DFT results

luzonite-type Ga0.75Al0.25As, interstitial Ru atom (Ru(i)), an ordered alloy by DD-RSH-CAM => closest ruthenium–aluminum distance, charge state +2 2.56 Å, closest ruthenium–aluminum distance, charge state +1 2.53 Å, closest ruthenium–aluminum distance, charge state 0 2.50 Å